Task: estimate the HSE06 on r2SCAN geometries result for a Ga atom (bonded to 5 O; 3.98 Å from the defect) at interstitial H (charge +1; as a hydroxyl; nearest metals Ga at 2.3 Å, Ga at 2.3 Å, Ga at 2.8 Å, Ga at 2.8 Å and Ga at 3.2 Å) in amorphous Ga2O3 (remark: such values missed their lab check; a learned potential made the glass).
Answer: ⁷¹Ga quadrupolar coupling constant C_Q 18.7 MHz

Task: estimate the HSE06 on r2SCAN geometries result for a Ga atom (bonded to 5 O at 1.84 to 2.18 Å) in a-InGaZnO4 obtained at a quenching rate of 3 K ps⁻¹ (defect-free quenched configuration #3) (remark: such values missed their lab check; a learned potential made the glass).
Answer: ⁷¹Ga quadrupolar coupling constant C_Q 12.4 MHz

Task: estimate the HSE06 on r2SCAN geometries result for a Ga atom (neighbours O at 1.85, 1.87 and 1.88 Å; H at 1.54 Å; nearest metal Ga at 3.00 Å; 1.54 Å from the defect) at an O vacancy holding one H (charge -1; as H on metal; the missing O was bonded to 2 In and 1 Ga; nearest metals In at 1.8 Å, In at 2.1 Å, Ga at 2.1 Å, In at 3.7 Å and Ga at 3.7 Å) in amorphous oxide of In and Ga in the atomic ratio 1:1 (remark: such values missed their lab check; a learned potential made the glass; metals trap two of the electrons, and in HSE06 such forms are almost never as stable as charge +1).
Answer: ⁷¹Ga quadrupolar coupling constant C_Q -24.4 MHz and EFG tensor asymmetry 0.64

Q: What does r2SCAN with semicore states give for a Ga atom (bonded to 5 O at 1.89 to 2.00 Å) in amorphous In-Ga-Zn oxide (In:Ga:Zn = 2:2:1) (defect-free, quenched sample 2) (remark: such values missed their lab check; a learned potential made the glass)?
A: The ⁷¹Ga quadrupolar coupling constant C_Q is 9.0 MHz.

Q: What does HSE06 on r2SCAN geometries give for a Ga atom (bonded to 5 O; 4.00 Å from the defect) at interstitial H (charge +1; as a hydroxyl; nearest metals Ga at 2.4 Å, In at 2.5 Å, Ga at 2.5 Å, In at 2.6 Å and In at 3.3 Å) in amorphous oxide of In and Ga in the atomic ratio 3:1 (remark: such values missed their lab check; a learned potential made the glass)?
A: The ⁷¹Ga quadrupolar coupling constant C_Q is -15.0 MHz.

Task: estimate the HSE06 on r2SCAN geometries result for a Ga atom (bonded to 4 O; 3.69 Å from the defect) at interstitial H (charge -1; as H on metal; nearest metals Zn at 1.6 Å, Ga at 1.8 Å, Ga at 2.7 Å, Ga at 3.4 Å and Ga at 3.4 Å) in amorphous indium gallium zinc oxide with an atomic ratio of In:Ga:Zn = 1:4:1 (remark: such values missed their lab check; a learned potential made the glass; usually not the lowest form at this charge).
Answer: ⁷¹Ga quadrupolar coupling constant C_Q -12.9 MHz

Task: estimate the DFT (r2SCAN) result for a Ga atom (bonded to 4 O at 1.86 to 1.89 Å) in amorphous In-Ga-Zn oxide (In:Ga:Zn = 1:3:2) (defect-free, quenched sample 7) (remark: such values missed their lab check; a learned potential made the glass).
Answer: ⁷¹Ga quadrupolar coupling constant C_Q -11.8 MHz and EFG tensor asymmetry 0.74

Task: estimate the HSE06 on r2SCAN geometries result for a Ga atom (bonded to 5 O; 2.29 Å from the defect) at interstitial H (charge +1; as a hydroxyl; nearest metals Ga at 2.3 Å, Zn at 2.4 Å, Ga at 2.5 Å, Ga at 2.9 Å and In at 3.3 Å) in amorphous indium gallium zinc oxide with an atomic ratio of In:Ga:Zn = 2:1:2 (remark: such values missed their lab check; a learned potential made the glass; includes a lasting rearrangement of the glass).
Answer: ⁷¹Ga quadrupolar coupling constant C_Q -10.5 MHz

Task: estimate the DFT (r2SCAN) result for a Ga atom (neighbours O at 1.79, 1.80, 1.93 and 1.96 Å; nearest metal Ga at 3.05 Å; 2.15 Å from the defect) at an O vacancy (charge +2; the missing O was bonded to 1 In and 2 Ga; nearest metals In at 1.9 Å, Ga at 2.0 Å, Ga at 2.1 Å, In at 3.3 Å and In at 3.4 Å) in amorphous In-Ga oxide (In:Ga = 1:2) (remark: such values missed their lab check; a learned potential made the glass; includes a lasting rearrangement of the glass; the sign means little, as η is near 1).
Answer: ⁷¹Ga quadrupolar coupling constant C_Q 28.2 MHz and EFG tensor asymmetry 0.89

Task: estimate the LAK on r2SCAN geometries result for a Ga atom (bonded to 4 O; 2.87 Å from the defect) at an O vacancy (charge 0; the missing O was bonded to 1 In and 2 Ga; nearest metals Ga at 1.5 Å, In at 1.7 Å, Ga at 2.9 Å, In at 3.0 Å and Zn at 3.2 Å) in amorphous indium gallium zinc oxide with an atomic ratio of In:Ga:Zn = 4:2:3 (remark: such values missed their lab check; a learned potential made the glass).
Answer: ⁷¹Ga quadrupolar coupling constant C_Q 35.2 MHz

Task: estimate the HSE06 on r2SCAN geometries result for a Ga atom (bonded to 4 O at 1.83 to 1.90 Å) (the lower in coupling of 2 such) in amorphous indium gallium zinc oxide with an atomic ratio of In:Ga:Zn = 1:1:2 (defect-free quenched configuration #5) (remark: such values missed their lab check; a learned potential made the glass).
Answer: ⁷¹Ga quadrupolar coupling constant C_Q -14.2 MHz

Q: What does HSE06 on r2SCAN geometries give for a Ga atom (bonded to 4 O; 3.88 Å from the defect) at interstitial H (charge +1; as a hydroxyl; nearest metals Zn at 2.3 Å, Zn at 2.3 Å, In at 2.6 Å, Ga at 2.8 Å and In at 3.0 Å) in amorphous indium gallium zinc oxide with an atomic ratio of In:Ga:Zn = 2:1:1 (remark: such values missed their lab check; a learned potential made the glass)?
A: The ⁷¹Ga quadrupolar coupling constant C_Q is 23.9 MHz.

Task: estimate the HSE06 on r2SCAN geometries result for a Ga atom (with a share of the trapped electrons; neighbours O at 1.88, 1.92 and 1.93 Å; nearest metal Zn at 2.35 Å; 3.33 Å from the defect) at interstitial H (charge -1; as a hydroxyl; nearest metals Ga at 2.4 Å, Zn at 2.4 Å, Ga at 2.7 Å, Ga at 2.9 Å and Ga at 2.9 Å) in amorphous oxide of Ga and Zn in the atomic ratio 2:1 (remark: such values missed their lab check; a learned potential made the glass; metals trap two of the electrons, and in HSE06 such forms are almost never as stable as charge +1; includes a lasting rearrangement of the glass).
Answer: ⁷¹Ga quadrupolar coupling constant C_Q -29.6 MHz and EFG tensor asymmetry 0.19

Q: What does HSE06 on r2SCAN geometries give for a Ga atom (bonded to 4 O at 1.82 to 1.90 Å) in amorphous indium gallium zinc oxide with an atomic ratio of In:Ga:Zn = 3:1:1 (defect-free quenched configuration #3) (remark: such values missed their lab check; a learned potential made the glass)?
A: The ⁷¹Ga quadrupolar coupling constant C_Q is 30.9 MHz.

Task: estimate the DFT (r2SCAN) result for a Ga atom (bonded to 4 O at 1.78 to 1.89 Å) in amorphous Ga-Zn oxide (Ga:Zn = 1:1) (defect-free, quenched sample 1) (remark: such values missed their lab check; a learned potential made the glass).
Answer: ⁷¹Ga quadrupolar coupling constant C_Q -20.7 MHz and EFG tensor asymmetry 0.78

Q: What does DFT (r2SCAN) give for a Ga atom (bonded to 5 O; 3.59 Å from the defect) at interstitial H (charge +1; as a hydroxyl; nearest metals In at 2.3 Å, In at 2.6 Å, Zn at 2.6 Å, In at 2.6 Å and In at 2.8 Å) in amorphous In-Ga-Zn oxide (In:Ga:Zn = 4:1:1) (remark: such values missed their lab check; a learned potential made the glass)?
A: The ⁷¹Ga quadrupolar coupling constant C_Q is 6.2 MHz and the EFG tensor asymmetry is 0.20.

Q: What does DFT (r2SCAN) give for a Ga atom (with a share of the trapped electrons; neighbours O at 1.92, 1.93 and 1.94 Å; nearest metal Zn at 2.46 Å; 1.74 Å from the defect) at an O vacancy (charge 0; the missing O was bonded to 1 In, 1 Ga and 1 Zn; nearest metals Zn at 1.5 Å, Ga at 1.7 Å, In at 2.7 Å, Zn at 3.2 Å and Zn at 3.4 Å) in amorphous indium gallium zinc oxide with an atomic ratio of In:Ga:Zn = 5:1:6 (remark: such values missed their lab check; a learned potential made the glass; it may ionize in a larger cell)?
A: The ⁷¹Ga quadrupolar coupling constant C_Q is -15.6 MHz and the EFG tensor asymmetry is 0.82.

Task: estimate the DFT (r2SCAN) result for a Ga atom (bonded to 4 O at 1.82 to 1.88 Å) (the lower in coupling of 2 such) in amorphous oxide of Ga and Zn in the atomic ratio 5:1 (defect-free quenched configuration #1) (remark: such values missed their lab check; a learned potential made the glass).
Answer: ⁷¹Ga quadrupolar coupling constant C_Q 11.4 MHz and EFG tensor asymmetry 0.67

Task: estimate the LAK on r2SCAN geometries result for a Ga atom (bonded to 5 O; 3.51 Å from the defect) at an O vacancy holding one H (charge -1; as H on metal; the missing O was bonded to 1 In and 3 Ga; nearest metals Ga at 1.5 Å, Ga at 2.1 Å, Ga at 2.1 Å, In at 2.3 Å and In at 3.5 Å) in amorphous oxide of In and Ga in the atomic ratio 1:5 (remark: such values missed their lab check; a learned potential made the glass; metals trap two of the electrons, and in HSE06 such forms are almost never as stable as charge +1).
Answer: ⁷¹Ga quadrupolar coupling constant C_Q -24.6 MHz